Calculated properties

monoclinic YSc2In3N6 (C2/m, monoclinic) by DFT-PBEsol -> theoretical bandgap energy 1.81 eV